Simulation summary

## SrZn₁₂ [I4/mmm]
r²SCAN results
optical reflectivity R at 450 nm: 76 %
optical reflectivity R at 550 nm: 75 %
optical reflectivity R at 633 nm: 74 %
optical reflectivity R at 650 nm: 74 %

## La₂ZnO₂ [I4/mmm]
r²SCAN results
small-sphere absorption in water over the 400–700 nm range: 21 μm²/μm³
small-sphere absorption in water over the 700–1350 nm range: 21 μm²/μm³

## Ca₅Sn₂Te₂ [Cmce]
r2SCAN with spin–orbit coupling results
spin-splitting energy ΔE (VB): 0.00 meV
valence-band linear Rashba/Dresselhaus spin-splitting coefficient: 0.00 eV Å
spin-orbit-induced spin splitting in the conduction band: 0.00 meV
conduction-band spin-splitting coefficient α: 0.00 eV Å

## BiZr₃F₁₅ [P1̄]
r²SCAN results
occupation n_2p per F atom: 5.6
fluorine 2p band centre (filled states only, valence band top at zero): -2.40 eV